DFT results

DFT-LDA run on NbSnTe4 in P3m1 finished: electronic DOS in a window of about ±0.2 eV centered on the Fermi energy = 0.882 states/eV per atom
PBE+D3(BJ) run on NbSnS4 in C2/m finished: electronic DOS in a window of about ±0.2 eV centered on the Fermi energy = 0.411 states/eV per atom